First-principles data

Formula & Space group & System & Method & Remark & Result \\
\hline
MgAlGaO4 & Cmc21 & - & HSE & - & volume 8.9 Å³/atom \\
MgCu$_{4}$Tl & F-43m, No. 216 & - & r²SCAN & without LO-TO splitting & top optical phonon 290 cm-1 \\
ZrNb$_{2}$Te$_{6}$ & P-31m, No. 162 & - & rVV10 & - & density 6.671 g/cm³; mean distance to the nearest neighbour 2.862 Å; lattice constant a 6.613 Å; lattice constant c 6.853 Å; mean distance from the Nb site to its 6 nearest neighbours 2.857 Å \\
Cd$_{2}$MgSSe$_{2}$ & P3m1, No. 156 & - & GGA-PBEsol & - & highest zone-centre vibration of the computed cell 343.6 cm⁻¹ \\
Cu$_{2}$In$_{3}$ & P-3m1, No. 164 & - & PET-OMat-S (machine-learned potential) & without LO-TO splitting & top optical phonon 166 cm-1 \\
CaGeTe$_{2}$ & C2/m, No. 12 & - & PET-MAD-S 1.6 (machine-learned potential) & - & volume 30.0 Å³/atom \\
SrTaO$_{2}$ & C2/m, No. 12 & - & PET-OMat-S (machine-learned potential) & - & highest zone-centre vibration of the computed cell 406.5 cm⁻¹ \\
Ti$_{2}$Pt$_{2}$Ni$_{2}$InAl & P-4m2, No. 115 & +1% uniaxial strain along [001] & r²SCAN & - & lattice constant a 4.224 Å; lattice constant c 6.579 Å; density 10.54 g/cm³; mean distance to the nearest neighbour 2.624 Å; shortest distance from Al to its first shell of neighbours 2.569 Å; longest distance from Al to its first shell of neighbours 2.594 Å \\